{"compound": "BiZn2VO6", "space_group": "P-1", "system": "gap: HSE06", "method": "the Bethe-Salpeter equation (on r2SCAN's bands)", "Eb^BSE (lowest singlet exciton) [eV]": 0.699, "energy separation from S1 to the first bright excitonic state [meV]": 127, "E(first non-dark singlet) − E(S1) [meV]": 31, "total oscillator strength of the lowest bright exciton [per nm³]": 0.22, "first bright exciton's oscillator strength in its most strongly absorbed polarisation [per nm³]": 0.6, "ΔEST [meV]": 190.7}
{"compound": "CuMg17Zn9O27", "space_group": "Cm", "method": "HSE06", "theoretical bandgap [eV]": 3.3}
{"compound": "Hf2Ti3C4", "space_group": "C2/m", "system": "(001) surface", "method": "the study of adsorption in BEEF-vdW (on RPBE's structures)", "Bayesian error estimate σ for the adsorption energy of chlorine (BEEF-vdW) [eV]": 0.18}
{"compound": "Bi24NbSb7Te48", "space_group": "P1", "method": "r2SCAN+rVV10", "ΔEf [eV atom⁻¹]": -0.2}